Calculated properties

Calculations on monoclinic BeCeLaN3 (P2_1/m, #11) with r2SCAN shifted to the HSE06 gap yield a computed optical absorption onset relative to Eg of 0.42 eV, a direct-transition absorption onset at α = 10 × 10⁴ cm⁻¹ of 2.30 eV, a direct contribution to the absorption coefficient at 589 nm of 3.2 per μm and a η_max of an ideal 0.5 μm thick solar cell (direct transitions only) of 20.4 %.
Calculations on InAlO3 (Pnma) with DFT (r2SCAN) yield an electron effective mass along c of 0.29 mₑ, an electron effective mass along [010] of 0.31 mₑ and a me*[100] of 0.33 mₑ.
With DFT (r2SCAN), we obtain for tetragonal SnNi6Ta (P4/mmm, #123) an unscreened free-carrier plasma energy ħω_p of 2.49 eV, a minimum unscreened plasma energy over polarizations of 2.25 eV, a lowest volume plasmon energy Ep of 16.84 eV, a localised surface plasmon Q factor (−ε1/ε2) for 633 nm light of 0.13, a solar absorptance αs (opaque) of 38 % and a VLT (10 nm film) of 18 %.
With r2SCAN with spin–orbit coupling, we obtain for orthorhombic ZrCs2Sb2 (Ibam, #72) a VB spin splitting of 0.00 meV, an α (VB spin splitting) of 0.00 eV Å, an energy separation of the spin-split conduction bands of 0.00 meV and a conduction-band spin-splitting coefficient α of 0.00 eV Å.
Calculations on CuV2S4 (F-43m) with DFT (r2SCAN) yield a compression modulus of 102 GPa.
With r2SCAN+rVV10, we obtain for monoclinic BiZnBa2As (P2_1/m, #11) a n(Bi 6p) per atom summed over filled states of 4.7, a centroid of the occupied Bi 6p PDOS (E_VBM = 0) of -1.74 eV, a n(As 4s) per atom summed over filled states of 1.8, a centroid of the occupied As 4s PDOS (E_VBM = 0) of -9.86 eV, a n(As 4p) per atom summed over filled states of 4.9 and a centroid of the occupied As 4p PDOS (E_VBM = 0) of -1.60 eV.
Calculations on tetragonal RhAcPO (P4/nmm, #129) with DFT (r2SCAN) yield a dNN(Rh–P) of 2.36 Å and a dNN(Ac–O) of 2.45 Å.
With DFT (r2SCAN), we obtain for Sc4ZrRh (C2/m) a Bader volume averaged over Sc sites of 15.0 Å3, a Bader volume averaged over Zr sites of 37.9 Å3 and a Bader volume averaged over Rh sites of 32.3 Å3.
Calculations on SrCdP4O12 (P21/c) with DFT (r2SCAN) yield a CBM effective mass of 0.57 mₑ.
With DFT (r2SCAN), we obtain for Cr2Ni9Sn (P4/mmm) a resistivity–mean free path product along the worst axis of 23.4 ×10⁻¹⁶ Ω m² and a degree of spin polarization of the current of 35 %.
Calculations on orthorhombic GaLa2Ge3 (Fmmm, #69) with DFT (r2SCAN) yield a n(Ga 4p) per atom summed over filled states of 2.1, a gallium 4p band centre (filled states only, Fermi level at zero) of -3.43 eV, a n(Ge 4s) per atom summed over filled states of 1.3, a germanium 4s band centre (filled states only, Fermi level at zero) of -8.87 eV, a n(Ge 4p) per atom summed over filled states of 2.7 and a germanium 4p band centre (filled states only, Fermi level at zero) of -3.26 eV.
With DFT (r2SCAN), we obtain for monoclinic Al2Zn3Ag8 (C2/m, #12) a volume-normalized absorption cross section of a small nanosphere in water (400–700 nm) of 17 μm²/μm³ and a volume-normalized absorption cross section of a small nanosphere in water (700–1350 nm) of 3.2 μm²/μm³.
Calculations on HfZrPt (Fmmm) with DFT (r2SCAN) yield a Hf 5d partial density of states at the Fermi level per eV per Hf atom of 0.95, a Zr 4d partial density of states at the Fermi level per eV per Zr atom of 1.04 and a Pt 5d partial density of states at the Fermi level per eV per Pt atom of 0.17.
With DFT (r2SCAN), we obtain for monoclinic PuSm2Sr3N6 (C2/m, #12) a conduction-band density-of-states effective mass of 4.2 mₑ, an electron effective density of states (Nc) at room temperature of 2.1e+20 cm⁻³, a separation between the lowest conduction band and the next one of the same spin of 0.01 eV, an exchange splitting between the conduction band minima of the two spin channels of 0.39 eV, a mh* of 1.4 mₑ and a density-of-states mass md* for holes of 1.3 mₑ.
Calculations on tetragonal FeMnTi2 (P4/mmm, #123) with DFT (r2SCAN) yield an electric field gradient Vzz at Ti of -0.02 ×10²¹ V/m², an electric field gradient Vzz at Mn of -0.76 ×10²¹ V/m², a Mn quadrupolar asymmetry parameter ηQ of 0.00, a magnitude of CQ(Mn) of 6.09 MHz, a highest Mn NQR frequency of 1.83 MHz and an electric field gradient Vzz at Fe of 1.09 ×10²¹ V/m².
With r2SCAN+rVV10, we obtain for orthorhombic YCa2Te3 (Immm, #71) an electric field gradient Vzz at Ca of -0.32 ×10²¹ V/m², a Ca quadrupolar asymmetry parameter ηQ of 0.03, a magnitude of CQ(Ca) of 0.311 MHz, a highest Ca NQR frequency of 0.067 MHz, an electric field gradient Vzz at Y of 1.67 ×10²¹ V/m² and an Y quadrupolar asymmetry parameter ηQ of 0.47.